First-principles data

We ran r2SCAN meta-GGA on P substituting for Ti in amorphous TiSi (averaged over sites) (remark: not checked against measurements; a learned potential made the glass; other atoms move most in some hops; some hops don't start from their lowest state; sites were chosen for an easy hop of the host's atom) and found that its barrier to jump into a neighbouring Ti vacancy is 0.37 eV.

When Sn substituting for Ti in amorphous TiB₂ (averaged over sites) is calculated with RPBE on r2SCAN geometries (remark: not checked against measurements; a learned potential made the glass; other atoms move most in some hops; some hops end in hardly any well; sites were chosen for an easy hop of the host's atom), the barrier to jump into a neighbouring Ti vacancy is 0.96 eV.